Computed values

Task: estimate the r2SCAN result for Ag_Zn–H_i in zinc-blende ZnS in F-43m, cubic (charge 0, atom: S with 3 Zn at 2.29 to 2.31 Å and 1 Ag at 2.42 Å, 2.4 Å from the defect).
Answer: ground-state partial charge on sulfur from Bader analysis -0.90 e and Bader charge difference Δq of S (defective minus pristine crystal) 0.04 e